| Formula | Case | Theory | Remark | Reaction energy (from the separated reactants to the adsorbed products) [eV] |
|---|---|---|---|---|
| pristine Ru(0001) | reaction Hf(MeCp)2Me(OMe) → Hf(MeCp)2(OMe)* + Me* (Hf(MeCp)2Me(OMe) = methoxo(methyl)bis(methylcyclopentadienyl)hafnium) at a full inhibitor layer of (dimethylamino)trimethylsilane (bound by SiMe3(NMe2) → SiC5H14N* + ½ H2; 1.9 per nm²), slab cell with a surface area of 1.57 nm² | r²SCAN+rVV10 | not checked against measurements; a product has no bond to the surface, and might desorb; the inhibitors move aside, over an unknown barrier | 0.15 |